Simulation summary

PbB$_{2}$S$_{4}$ (I422) | PBEsol (remark: without LO-TO splitting) | highest zone-center phonon: 779 cm-1
vacancy-ordered double perovskite cesium tellurium iodide | HSE06 | theoretical smallest direct gap: 2.342 eV | shear modulus (Hill average): 4.09 GPa | Young's modulus (Hill average): 10.41 GPa | elastic constant C11: 11.72 GPa | elastic constant C12: 5.55 GPa | elastic constant C44: 4.95 GPa